Computed values

Within r2SCAN+rVV10, a (20-3)-oriented surface of PaOI3 (#12) is found to have an E_surf of 0.14 J m-2.